Simulation summary

N₃RuW₂ [#155]; optB88-vdW; density of states N(E) averaged over approximately EF ± 0.4 eV: 0.523 states/eV per atom
AlMgPt₆ [#225]; DFT-r2SCAN; density of states N(E) averaged over approximately EF ± 0.4 eV: 0.638 states/eV per atom; ω_max(Γ) of the simulation cell: 284.0 cm^-1; E_mix (ref. Pt₃Al and Pt₃Mg, both I4/mcm): 0.731 meV atom⁻¹